Calculated properties

Formula	Symmetry	Method	Mean distance from In to its 9 nearest neighbours [Å]
orthorhombic DyTi2InGa3 intermetallic	Fmm2	DFT-PBEsol	2.870